With HSE, we obtain for Ge3C2 (110) in Imm2 (slab thickness = 11.4 Å) a computed smallest direct gap of 0.688 eV. Calculations on InLi2SbSe4 (100) in I-4m2 (slab thickness = 8.4 Å) with HSE yield a computed smallest direct gap of 0.421 eV. With HSE12, we obtain for the (001) surface of PdTeI in P42/mmc (11.2 Å film) a computed smallest direct gap of 0.709 eV. Calculations on CdAs2 (001) in P41212 (slab thickness = 10.3 Å) with GGA-PBEsol yield a computed smallest direct gap of 1.196 eV. With r²SCAN+D3(BJ)-ATM, we obtain for Al3RhS6 in R-3 a computed smallest direct gap of 1.335 eV. With GW (G0W0@PBE), we obtain for a thin (010)-oriented layer of Li2KSb (film thickness ~14 Å, plane indexed on the ordered lattice, In replacing the outermost Li atoms) a computed smallest direct gap of 2.106 eV. With r²SCAN+SOC, we obtain for CsIF6 in R-3 a computed smallest direct gap of 3.986 eV. Calculations on the (100) surface of Cu2InAlTe4 in I-42m (15.2 Å film) with HSE yield a computed smallest direct gap of 1.400 eV. With GGA-PBEsol, we obtain for the (010) surface of Na2TlAs in P21/m (11.3 Å film) a computed smallest direct gap of 0.766 eV. Calculations on wolframite-type TaScO4 with HSE03 yield a computed smallest direct gap of 5.572 eV. Calculations on HfLa2MgO6 in R-3 with HSE yield a computed smallest direct gap of 6.371 eV and a hole mass (harmonic mean over directions) of 1.049 m_e. With HISS+SOC, we obtain for BiCdBaF (100) in P4/nmm (slab thickness = 6.9 Å) a computed smallest direct gap of 0.610 eV.